DFT results

the Zr2Ti2VN5(1 1 0) surface [I4mm, #107] (slab thickness = 8.7 Å) was studied in r²SCAN, where its specific surface energy equals 1.3 J/m².
Within r²SCAN, a (11-20) film of PtPdNi2 (about 8 Å thick, with Zn for the outermost Pd) is found to have a density of electronic states g(E) within roughly 0.2 eV on either side of the Fermi level of 0.905 states/eV per atom, a spin polarisation near the Fermi level of -65.10 % and a largest on-site spin moment of 0.973 μB.
Within PBEsol, lutetium on the scandium site in BaScAu [P4/nmm, #129] (substitution level 1/8) is found to have a substitution energy of 0.0 eV.
Within LDA, an atomically thin sheet of MoVTe4 [Cm, #8] (layer count 3) is found to have a density of electronic states g(E) within roughly 0.2 eV on either side of the Fermi level of 0.498 states/eV per atom.
Titanium on the tungsten site in WB2 [R-3m, #166] (7.14% Ti-doped) was studied in BLYP, where its density of electronic states g(E) within roughly 0.4 eV on either side of the Fermi level equals 0.284 states/eV per atom.
Within r2SCAN+D3(BJ)-ATM, a neutral bromine interstitial in Rb4AuBr3 [Cmmm, #65] (pure-element reservoirs, 32-atom supercell) (remark: doubtful: it includes the strain energy of another functional's geometry) is found to have a formation energy of -1.7 eV.
A neutral lanthanum antisite on the magnesium site in MgLaGa2Al [I-4m2, #119] (25 atoms/cell) was studied in r2SCAN+SOC, where its density of electronic states g(E) within roughly 0.4 eV on either side of the Fermi level equals 0.455 states/eV per atom.
Within GAM, a neutral indium antisite on the gold site in Pd2Au3AgIn3 [P-62m, #189] (27 atoms/cell) is found to have a density of electronic states g(E) within roughly 0.4 eV on either side of the Fermi level of 0.311 states/eV per atom.
Mo2Pd3 [I4/mmm, #139] was studied in PBEsol, where its K0 equals 241 GPa.
In4SiGeO2 [C2, #5] was studied in r²SCAN, where its mean atomic volume equals 22 Å^3/atom.
the BaSrCdPBi(1 0 0) surface [Cmc21, #36] (slab thickness = 6.9 Å) was studied in HSE06, where its calculated Eg (direct) equals 0.586 eV.
Within r²SCAN, AlInB4N2Sb4 [Cm, #8] is found to have a ΔE_mix vs. P3m1 AlB2NSb2 and P3m1 InB2NSb2 of -16.05 meV atom⁻¹.
A neutral vacancy on the nickel sublattice (site 3 of 3) in Ni5ZnAl2 [Cmmm, #65] (32 atoms/cell) was studied in r²SCAN, where its average displacement of first-nearest-neighbor atoms away from the defect site equals -0.019 Å and its largest host-atom relaxation distance equals 0.126 Å.
MgZn3SeTe3 [Cm, #8] was studied in PBEsol (remark: without LO-TO splitting), where its highest Γ-point phonon frequency equals 287 cm⁻¹.
Within HSE06, Fe substituting for Ni in PdNiZn5 [P4/mmm] (1 in 4) (remark: doubtful) is found to have a substitution energy of 1.3 eV.
Within PBEsol+SOC, an atomically thin sheet of VTeI [P21/m, #11] (layer count 1) is found to have a largest on-site spin moment of 1.984 μB and a maximum on-site orbital magnetic moment (absolute value) of 0.009 μB.